formula	case	theory	distance from the Cr atom to its nearest neighbour, Se (charge 0) [Å]	displacement of the Cr atom from the lattice site (charge 0) [Å]
rhombohedral Bi2Se3	Cr substitutional on Bi (Cr(Bi))	DFT-HSE06	2.58	0.32